Computed values

Compound  System  Theory  Remark  Substitution energy (Rh taken from solid Rh, Si returned to solid Si) [eV]
Rh substituting for one Si atom at a depth of 4.6 Å in Si/Ti-terminated C54-TiSi2(131)  lattice constants ordered a < b < c  BEEF-vdW on rescaled rev-vdW-DF2 geometries  the same calculation in rev-vdW-DF2 missed its lab check on pure metals  1.00